DFT results

We ran r²SCAN on Pd₄Au₃Zn₂ (C2/m, #12) and found that its interband ε2 (3 eV) is 10 and its interband ε2 (5 eV) is 5.3.